Simulation summary

1. hydroxylated monoclinic HfO2(001), with 7.6 bridging OH per nm², O atom (bonded to H and C, and to Hf of the surface; donating an H bond to O) of intact adsorbed EtOH, coverage 0.95 per nm²: r2SCAN ΔSCF on r2SCAN+rVV10 geometries (remark: not checked against measurements) O 1s BE shift relative to O bonded to H and C in gaseous ethyl alcohol -0.24 eV, initial-state part of the O 1s shift (relative to O bonded to H and C in gaseous EtOH) 1.74 eV, final-state (screening) part of the O 1s shift (relative to O bonded to H and C in gaseous EtOH) -1.98 eV
2. a-In–Ga–Zn–O with cation ratio In:Ga:Zn = 3:2:1, O atom (of those within 4 Å) whose 1s level changes most at an O vacancy holding two H (charge 0): HSE06 ΔSCF on r2SCAN geometries (remark: not checked against measurements; a learned potential made the glass; some sites include a lasting rearrangement of the glass) O 1s XPS binding-energy shift from the element's mean in the defect-free film (8-site average) -0.09 eV, ΔBE(O 1s) relative to the O mean in the defect-free film (min of 8 sites) -0.89 eV, E$_{b}$(O 1s, highest of 8 sites) − E$_{b}$(O 1s, defect-free film mean) 1.03 eV, 1σ of the O 1s CLS (N = 8 sites) 0.61 eV